Q: What does TASK give for orthorhombic RbPS₃ (110) (Immm) (5.4 Å film)?
A: The electron affinity is 2.50 eV.

Task: estimate the HLE16 result for a two-dimensional (2D) nanosheet of rhombohedral Hf₃S₃Se₂Te (R3) (2 layers) (remark: doubtful).
Answer: electron affinity 6.04 eV

Q: What does LDA give for a two-dimensional (2D) nanosheet of Ca₂PbBr₆?
A: The electron affinity is 3.80 eV.

Task: estimate the r²SCAN result for orthorhombic Ag₂BiSbSe₄ (110) (Imma) (8.6 Å film).
Answer: electron affinity 4.18 eV

Q: What does HSE give for cubic Mg₂C (110) (Fm3̄m) (11.5 Å film)?
A: The electron affinity is 3.12 eV.

Task: estimate the HSE06+D3 result for a sheet of TiP2O6F2 (P-3) (2 layers).
Answer: electron affinity 4.77 eV

Task: estimate the GGA-PBEsol result for tetragonal BeCdSe₂ (110) (I4̄2d) (8.0 Å film).
Answer: electron affinity 3.70 eV

Q: What does r2SCAN-L give for a two-dimensional (2D) nanosheet of WSTe?
A: The electron affinity is 3.68 eV.

Q: What does r2SCAN+D3(BJ) give for a two-dimensional (2D) nanosheet of monoclinic WMo₂Se₄Te₂ (Cm) (2 layers) (remark: doubtful)?
A: The electron affinity is 4.59 eV.

Q: What does r²SCAN give for monoclinic ordered In₀.₂Ga₀.₄Al₀.₄P (010) (Cm) (7.8 Å film)?
A: The electron affinity is 4.08 eV.

Task: estimate the MS1 result for orthorhombic ordered Ga₀.₅Al₀.₅Sb (100) (Pmn2₁) (17.3 Å film).
Answer: electron affinity 3.85 eV

Q: What does LDA give for monoclinic YBiO₄ (001) (P2/c) (10.9 Å film)?
A: The electron affinity is 6.54 eV.

Q: What does vdW-DF give for a two-dimensional (2D) nanosheet of monoclinic VPt₃S₄Se₄ (Pm) (1 layer) (remark: doubtful)?
A: The electron affinity is 5.14 eV.

Task: estimate the HSE result for monoclinic CsThS₂F (010) (P2₁/m) (4.2 Å film).
Answer: electron affinity 1.83 eV

Q: What does HSE give for trigonal ordered Mg₀.₂₅Zn₀.₇₅S₀.₂₅Se₀.₇₅ (112̄0) (P3m1) (6.0 Å film)?
A: The electron affinity is 3.15 eV.

Task: estimate the GGA-PBEsol result for the (010) surface of InGa4PAs4 (Imm2) (6.0 Å film).
Answer: electron affinity 4.89 eV